compound & space group & case & theory & remark & result \\
\hline
bixbyite In2O3 & Ia-3 & Zn on In's site, charge +1, spin 1, on the In site with 6 O at a mean 2.19 Å, about C2 symmetry, nucleus: In with 6 O at 2.13 to 2.29 Å, 4.79 Å from the atom with the most spin, mean of 2 alike & DD-PBE0 on HSE06 geometries & a lower, rearranged state exists & integrated spin magnetization in the atom's Voronoi volume 0.000 electrons \\
product-complex minimum on the gas-phase potential energy surface for the protolysis Pt(CH2CHCH2)2 + N2H4 → Pt(CH2CHCH2)(NH2NH) + CH3CHCH2 & - & spin multiplicity 1 & ωB97X-D3(BJ) & - & entropy with respect to the infinitely separated reactants (298 K, 1 bar) -151.7 J/(mol K); net Hirshfeld charge on the first reactant moiety 0.21 e \\
SiC & P63mc & B on C's site at the quadruple Shockley stacking fault (4,4) on (0001), 4H polytype, Zhdanov numbers counted towards the Si face, charge -1 & r2SCAN (VASP) & not checked against measurements; uncertain by about 0.01 eV from the potential step across the fault & energy change on moving the guest from a bulk cubic site on its lower-energy side of the polar fault to the site nearest the fault plane (negative if bound) 0.203 eV; energy change on moving the guest from a bulk cubic site on its lower-energy side of the polar fault to the lowest-energy site near the fault (negative if bound) 0.132 eV \\
ScAl7N8 & Cm & B on N's site, an ordered alloy, on the 2a site with 4 Al neighbours at a mean 1.94 Å, with the pure elements as reservoirs & HSE06 & not checked against measurements & formation energy (charge -2, Fermi level at VBM) 12.50 eV \\